First-principles data

An In atom (bonded to 6 O; 3.64 Å from the defect) at interstitial H (charge -1; as H on metal; nearest metals Zn at 1.7 Å, In at 2.0 Å, Zn at 2.5 Å, In at 3.1 Å and In at 3.3 Å) in indium zinc oxide (amorphous, 2 In per 1 Zn) was studied in r²SCAN (remark: not checked against measurements; a learned potential made the glass; usually not the lowest form at this charge; includes a lasting rearrangement of the glass; without the cell's charged background, about 0.2 eV higher per unit of positive charge; with the core hole its sign may differ), where its initial-state In 1s binding-energy shift (relative to its element's mean in the defect-free film) equals -0.29 eV and its initial-state In 1s binding-energy shift (relative to the same atom without the defect) equals -0.24 eV.
An In atom (bonded to 5 O; 3.03 Å from the defect) at an O vacancy holding two H (charge 0; as two H on metals; the missing O was bonded to 3 In and 1 Ga; nearest metals Ga at 1.8 Å, In at 2.3 Å, In at 2.4 Å, In at 2.5 Å and In at 3.6 Å) in In-Ga-Zn oxide (amorphous, 10:1:1 metal atomic ratio) was studied in r²SCAN (remark: not checked against measurements; a learned potential made the glass; includes a lasting rearrangement of the glass; with the core hole its sign may differ), where its initial-state In 1s binding-energy shift (relative to its element's mean in the defect-free film) equals -0.43 eV and its initial-state In 1s binding-energy shift (relative to the same atom without the defect) equals -0.11 eV.